Computed values

[mBEEF] Ti3PbB in Pm-3m: atomic volume = 16.2 Å^3/atom
[r2SCAN+D3(BJ)] ZrGeS3Se in Cmc21: atomic volume = 22.4 Å^3/atom